Simulation summary

hydroxylated monoclinic HfO2(-111) slab carrying 2.3 terminal OH groups, 2.3 bridging OH groups and 2.3 H2O molecules per square nanometer of surface, F atom (bonded to 2 Hf of the surface; accepting an H bond from O) of reacted hexafluorobutadiene (split into F (on Hf) and C4F5 (on O)), 0.76 nm⁻² coverage by r²SCAN ΔSCF on r²SCAN+rVV10 geometries (remark: its lab check passed, but had no case like this; other products may be lower) => F 1s BE (vs. E_vac of the adsorbate-free surface, one-point calibration to experiment) 689.68 eV